Formula	Space group	Case	Theory	Unrelaxed defect formation energy [eV]	Change in net magnetisation [μ_B]
L21 Co2FeGa	-	neutral Co vacancy, cobalt chemical potential at its upper limit	r2SCAN	1.43	0.2
CuPN2	I-42d	neutral N vacancy, N-rich	r2SCAN	3.46	1
Ti3VN4	Cmmm	neutral Ti vacancy, site 2a at 0 0 0, Ti-rich	r2SCAN	4.17	1
ordered Ga0.75Al0.25N	P-43m	neutral Ga vacancy, gallium chemical potential at its upper limit	r2SCAN	7.96	3